First-principles data

At the PBEsol+DMFT level, PtMn (space group P4/mmm) shows a largest lasting moment of a d shell in the paramagnet of 3.753 μB and a largest instantaneous moment of a d shell of 3.885 μB.